First-principles data

Formula; Symmetry; Functional; Result
L12 Al3Ti; -; rMS-RPBEl; DOS near EF (about ±0.4 eV) 0.544 states/eV per atom
SrWO4; P2/c; HSE06; calculated minimum direct band gap 5.009 eV